1. Fe2CoAl [#71]: PBEsol average transport spin polarization P (phonon scattering only) 57 %, largest phonon-limited transport spin polarisation along any direction 83 %, magnitude of the average transport spin polarization (electron–phonon scattering only) 57 %, ρph(300 K) along the most conductive axis 9.82 μΩ cm